Calculations on a Si₂Ge≡Ge• centre near the SiO$_2$/relaxed Si$_{0.5}$Ge$_{0.5}$(001) interface (0.9 Å into the Si0.5Ge0.5 from interface 1, total charge 0, reaction: Ge• + H2 → Ge-H + H) with HISS (remark: one path at one site in one model; the released atom ends up bonded, not free; the same calculation in HSE06 missed its lab check) yield an energy barrier from the initial state to the transition state of 1.35 eV, an activation energy for the reverse reaction, E$_a$,r of 1.26 eV and a ΔE = E$_{final}$ − E$_{initial}$ of 0.09 eV.

Calculations on a near-interface oxygen vacancy at Al$_2$O$_3$/4H-SiC(0001) (0.8 Å into the amorphous Al2O3 from interface 1, the Si face, (0001), of 4H-SiC against Al2O3, total charge 0, reaction: the O vacancy + H2 → 2 H on its cations) with hybrid DFT (HSE06) (remark: one path at one site in one model; not checked against measurements) yield an energy barrier from the initial state to the transition state of 0.98 eV, an activation energy for the reverse reaction, E$_a$,r of 1.49 eV and a ΔE = E$_{final}$ − E$_{initial}$ of -0.51 eV.

Calculations on a Si dangling bond (backed by three Si, a centre of the Pb family) near the interface of interface between SiO$_2$ and Si(110) (0.9 Å into the Si from interface 1, total charge 0, reaction: Si• + H2 → Si-H + H) with hybrid DFT (HSE06) (remark: one path at one site in one model; the released atom ends up bonded, not free; this method missed its lab check) yield an energy barrier from the initial state to the transition state of 0.97 eV, an activation energy for the reverse reaction, E$_a$,r of 0.88 eV and a ΔE = E$_{final}$ − E$_{initial}$ of 0.10 eV.

With HISS, we obtain for near-interfacial V_O in an amorphous HfO$_2$/Al$_2$O$_3$ bilayer, both layers amorphous (5.0 Å into the amorphous Al2O3 from interface 1, total charge 0, reaction: the O vacancy + H2 → 2 H on its cations) (remark: one path at one site in one model; may include a change elsewhere in the stack; not checked against measurements) an energy barrier from the initial state to the transition state of 0.32 eV, an activation energy for the reverse reaction, E$_a$,r of 3.66 eV and a ΔE = E$_{final}$ − E$_{initial}$ of -3.35 eV.

Calculations on an unsaturated Si bond (backing atoms Ge, Ge, Si) in the vicinity of the boundary between HfO$_2$/SiO$_2$ and Si$_{0.75}$Ge$_{0.25}$(001) constrained to the Si in-plane lattice parameter (0.6 Å into the Si0.75Ge0.25 from interface 4, the lower (001) face of Si0.75Ge0.25 against SiO2, total charge 0, reaction: Si-H → bare Si + H in a nearby bond) with RPBE (remark: one path at one site in one model; the same calculation in HSE06 missed its lab check) yield an energy barrier from the initial state to the transition state of 2.29 eV, an activation energy for the reverse reaction, E$_a$,r of 0.76 eV and a ΔE = E$_{final}$ − E$_{initial}$ of 1.54 eV.

With RPBE, we obtain for near-interfacial V_O in an amorphous HfO$_2$/In$_3$GaZn$_2$O$_8$ bilayer, both layers amorphous (0.5 Å into the amorphous In3GaZn2O8 from interface 1, total charge 0, reaction: the O vacancy + H2 → 2 H on its cations) (remark: one path at one site in one model; not checked against measurements) an energy barrier from the initial state to the transition state of 1.10 eV, an activation energy for the reverse reaction, E$_a$,r of 0.78 eV and a ΔE = E$_{final}$ − E$_{initial}$ of 0.33 eV.

Calculations on an O vacancy near the interface of a HfO$_2$ and SiO$_2$ bilayer on Si(110), HfO$_2$ outermost (1.9 Å into the amorphous SiO2 from interface 1, the upper (110) face of Si against SiO2, total charge 0, reaction: Si-Si + H2 → Si-H + H-Si) with hybrid DFT (HSE06) (remark: one path at one site in one model; not checked against measurements) yield an energy barrier from the initial state to the transition state of 1.82 eV, an activation energy for the reverse reaction, E$_a$,r of 2.31 eV and a ΔE = E$_{final}$ − E$_{initial}$ of -0.49 eV.

Calculations on an As dangling bond (backed by one Al, one Ga and one In) near the interface of Al2O3 on As-terminated In0.5Ga0.5As(001) (1.1 Å into the In0.5Ga0.5As from interface 1, the upper As-terminated (001) face of In0.5Ga0.5As against Al2O3, total charge 0, reaction: As-H → bare As + H in a nearby bond) with RPBE (remark: one path at one site in one model; the bonds that change differ from those named; not checked against measurements) yield an energy barrier from the initial state to the transition state of 1.08 eV, an activation energy for the reverse reaction, E$_a$,r of 0.32 eV and a ΔE = E$_{final}$ − E$_{initial}$ of 0.76 eV.